Simulation summary

cubic yttrium sesquioxide (Ia$\bar{3}$, #206) was studied in a fit to the RPA's screening (on r2SCAN's bands), where its inverse range of the screening equals 1.38 Å⁻¹.
dipotassium monoxide (C2/m, #12) was studied in a fit to the RPA's screening (on r2SCAN's bands), where its inverse range of the screening equals 1.04 Å⁻¹.
Within a fit to the RPA's screening (on r2SCAN's bands), magnesium carbodiimide (Cmcm, #63) is found to have an inverse range of the screening of 1.34 Å⁻¹.
Within a fit to the RPA's screening (on r2SCAN's bands), MgAlBO4 (Pnma) is found to have an inverse range of the screening of 1.50 Å⁻¹.
Within a fit to the RPA's screening (on r2SCAN's bands), bismuth sesquioxide (P6$_2$, #171) is found to have an inverse range of the screening of 1.17 Å⁻¹.
Within a fit to the RPA's screening (on r2SCAN's bands), Tl$_2$Hg$_3$Te$_4$ (C2/c, #15) is found to have an inverse range of the screening of 1.16 Å⁻¹.
Within a fit to the RPA's screening (on r2SCAN's bands), magnesium metasilicate ilmenite is found to have an inverse range of the screening of 1.53 Å⁻¹.
magnesium metagermanate (C2/m, #12) was studied in a fit to the RPA's screening (on r2SCAN's bands), where its inverse range of the screening equals 1.45 Å⁻¹.